First-principles data

tetragonal KNiPS₄ in P4₂/mnm (+3% biaxial strain in the (001) plane, other dimensions held) was studied in GGA-PBEsol, where its computed lowest direct band-gap energy E_dir equals 0.909 eV.
Li2Ca2AsSb in P4mm was studied in HSE06@PBE, where its computed lowest direct band-gap energy E_dir equals 1.697 eV.
W2SiGeO8 in Pm was studied in r²SCAN (remark: doubtful: the gap is so narrow that the bands may be crossed or inverted), where its computed lowest direct band-gap energy E_dir equals 0.499 eV.
Within PBEsol+D3(BJ), monoclinic Au₂BiAsO₈ in C2 (on the lattice of Au2SbAsO8) is found to have a computed lowest direct band-gap energy E_dir of 1.177 eV.
Within HSE06@PBE, MgCd3S2Se2 in Amm2 is found to have a computed lowest direct band-gap energy E_dir of 2.050 eV.
Within PBEsol0, chalcostibite-type CuSbSe₂ (+1.2% biaxial strain in the (010) plane) is found to have a computed lowest direct band-gap energy E_dir of 1.901 eV.
orthorhombic SnPbZr₂O₆ in Pmm2 was studied in HSE06@PBE, where its computed lowest direct band-gap energy E_dir equals 2.501 eV.
monoclinic Zn₂SiGeN₄ in Pc (+1% biaxial strain in the (001) plane) was studied in GGA-PBEsol, where its computed lowest direct band-gap energy E_dir equals 2.642 eV.